Crystal & Space group & Method & Remark & Calculated bandgap energy [eV] \\
\hline
hexagonal FeSe & #194 & HSE12s & not the ground state & 0.00 \\